DFT results

wurtzite-phase AlN in which arsenic occupies 4.17% of the anion positions, stress-free, Al48N46As2 cell by DFT-HSE06 (remark: the same calculation in r2SCAN+rVV10 missed its lab check) → electromechanical coupling coefficient k_t² 5.9 %
wurtzite GaN with Mg on 2.08% of the cation sites and O on 2.08% of the anion sites, stress-free, one quasi-random Ga47MgN47O cell by DFT-HSE06 (remark: not checked against measurements) → electromechanical coupling coefficient k_t² 1.7 %